## W [Im-3m], randomly placed Ga atoms on W sites, 3.0 per 100 lattice sites
PBEsol results
RMS atomic displacement from lattice sites: 0.02 Å
maximum principal strain relative to the perfect crystal at equal volume, in any cell, ±2 percentage points: 0.1 %

## scandium trialuminide (Al3Sc) [#221], random distribution of Ge on the Al sublattice, Al-site fraction 4%, overall site fraction 2.9/100
PBEsol results
RMS atomic displacement from lattice sites: 0.03 Å
maximum principal strain relative to the perfect crystal at equal volume, in any cell, ±2 percentage points: 0.3 %